| formula | symmetry | method | average QTAIM charge of Rb [e] | average QTAIM charge of Li [e] | average QTAIM charge of Th [e] | average QTAIM charge of Te [e] |
|---|---|---|---|---|---|---|
| orthorhombic ThLiRbTe₃ | No. 63 | r²SCAN+rVV10 | 0.81 | 0.87 | 2.06 | -1.24 |